Computed values

Crystal  Symmetry  Method  Result
orthorhombic SrHf7  Pmm2, No. 25  GGA-PBE  cell volume per atom 24.2 Å³ per atom
rhombohedral Mg2PI  R3m, No. 160  SevenNet-l3i5+D3(BJ) (machine-learned potential)  enthalpy of formation -0.74 eV per atom